DFT results

| Compound | Space group | System | Method | Work function [eV] |
|---|---|---|---|---|
| (100) monoclinic Cu2 Mg1 Se4 Sn1 surface | No. 12 | 12.6 Å film | PBE | 5.53 |